Calculated properties

Crystal; Space group; Case; Functional; Result
Sr6Pt2Pd; P-31m; (10-10) surface, 12.7 Å film; DFT (LDA); calculated band gap 0.00 eV
rutile tungsten dioxide; P4_2/mnm, tetragonal; (101) facet, slab thickness = 7.1 Å; DFT (r2SCAN); surface energy 1.68 J/m²
TiLi2N2; P-3m1, trigonal; (11-20) facet, slab thickness = 4.6 Å; hybrid DFT (HSE06); "mean distance to the nearest neighbour 1.963 Å; distance between the film's outermost nuclei 3.657 Å; shortest distance between two atoms 1.934 Å"
Zn3HgCdTe5; Cm, monoclinic; -; hybrid DFT (HSE06); formation energy -0.54 eV per atom